Calculated properties

With HSE06+D3(BJ), we obtain for BiRhI6 (C2) (uniaxial strain ε = -0.75% along [100]) a cell volume per atom of 36 Å^3/atom. Calculations on PtNiSi2 (Pmc2_1) with r2SCAN meta-GGA yield a ΔH_f of -0.6 eV atom⁻¹. With DFT-LDA, we obtain for CsAgBr2 (R-3m) (remark: doubtful) a harmonic mean of the directional hole effective masses of 1.024 m_0. With r2SCAN+D4, we obtain for AsP (P-3m1) a cell volume per atom of 23 Å^3/atom. With rVV10, we obtain for ZrSSe (C2/m) a ΔH_f of -1.5 eV atom⁻¹. With HSE06 hybrid DFT, we obtain for AuSn (P6/mmm) (remark: doubtful: it relaxed to a cell whose proportions differ from the given one's by over 8%; without LO-TO splitting) a highest Γ-point phonon frequency of 127 cm-1. Calculations on Cs2NaGaBr6 (Fm-3m) (lattice fixed to that of Cs2NaInBr6) with DFT (PBEsol) (remark: without LO-TO splitting) yield a highest Γ-point phonon frequency of 176 cm-1. With SG4, we obtain for Hf2N2S (I4/mmm) a bulk elastic modulus of 138 GPa. Calculations on NbAuAl2 (P4/mmm) ((100) in-plane biaxial strain of -2%) with HSE06 hybrid DFT yield a calculated band gap of 0.0 eV. With r2SCAN meta-GGA, we obtain for Cd2SnPbGe2P2As2 (P1) (+0.8% biaxial strain in the (100) plane) a longest P–X distance (X = first-shell neighbor) of 2.724 Å and a perpendicular strain ε_⊥ along the (100) normal of -0.620 %. Calculations on MgTiRhAl (F-43m) with DFT (PBEsol) yield a static relative permittivity of 42. With HSE06 hybrid DFT, we obtain for CdSc2SeTe3 (P1) a ΔH_f of -1.1 eV atom⁻¹. Calculations on Sr4O2I3Br (Cm) with r2SCAN meta-GGA yield a mean clamped-ion dielectric constant of 3.536 and a directionally averaged long-wavelength refractive index of 1.880. With HISS+SOC, we obtain for AuCuIn2Te4 (I-4) a cell volume per atom of 31 Å^3/atom. Calculations on PdAuSn4 (P4/mmm) with SCAN yield a ΔH_f of -0.3 eV atom⁻¹. Calculations on CdIn4P4S (R3m) with DFT-LDA yield a ΔH_f of -0.3 eV atom⁻¹. Calculations on Y2AsN (P4/mmm) with r2SCAN+rVV10 yield a cell volume per atom of 20 Å^3/atom. With DFT (PBEsol), we obtain for Ti2As (P4/nmm) a lowest zone-centre optic mode frequency (negative when imaginary) of 105.7 cm-1. Calculations on monoclinic zirconium oxide (P2_1/c) with PET-OMAD-S (machine-learned potential) yield a bulk elastic modulus of 168 GPa. Measurements on it find a bulk modulus of 210 GPa (ZrO2 type, 7-coordinated). With vdW-DF3-opt2, we obtain for ordered Pt2Si0.5Ge0.5 (Imma) a ΔH_f of -0.4 eV atom⁻¹. With DFT-LDA, we obtain for Mg2In2S2Se3 (P-3m1) a calculated band gap of 0.6 eV. Calculations on TiRuO3 (R-3) with HSE06 hybrid DFT yield a lowest zone-centre optic mode frequency (negative when imaginary) of 180.4 cm-1. Calculations on AuGeAs (P3m1) with HSE06 hybrid DFT yield a lowest zone-centre optic mode frequency (negative when imaginary) of 99.02 cm-1. With PET-MAD-S 1.6 (machine-learned potential), we obtain for MoN2 (molybdenum dinitride) (P-6m2) (under 8 GPa pressure) a cell volume per atom of 9 Å^3/atom. Calculations on δ-Al3Ni2 (P-3m1) (+2.25% shear strain between [0001] and [11-20]) with HSE06 hybrid DFT yield a lowest zone-centre optic mode frequency (negative when imaginary) of 204.5 cm-1. Calculations on Pb2MgSnTe4 (P2/m) with PET-OMAD-S (machine-learned potential) yield a Hill shear modulus of 24.08 GPa, an aggregate Young's modulus Y (VRH) of 61.01 GPa, a polycrystalline Poisson's ratio ν (Hill average) of 0.267, an aggregate compressional wave velocity V_P of 3.250 km s⁻¹, a polycrystalline transverse sound velocity of 1.833 km s⁻¹ and a θ_D^el of 193.4 K. Calculations on YOsGe3 (I4mm) with DFT (PBEsol) yield a lowest zone-centre optic mode frequency (negative when imaginary) of 92.32 cm-1. Calculations on Hg3Mg5S5Se3 (P3m1) with sX-LDA yield a calculated band gap of 0.9 eV. With HSEsol, we obtain for Ni3PdSi8 (Pm-3m) (remark: doubtful: it includes the strain energy of another functional's geometry) a mixing energy relative to NiSi2 and PdSi2 in the Fm-3m structure of 16.11 meV atom⁻¹. Calculations on WRh3 (P6_3/mmc) with BEEF-vdW (remark: without LO-TO splitting) yield a highest Γ-point phonon frequency of 243 cm-1. Calculations on IrO2 (P42/mnm) (+3% uniaxial strain along [001]) with SevenNet-0 (machine-learned potential) yield a strain energy per atom of 6.875 meV atom⁻¹ and a σ (uniaxial, tension positive) of 6.823 GPa. With MS1, we obtain for NbNi3 (Pm-3n) a DOS within ~0.2 eV of E_F of 0.908 states/eV per atom.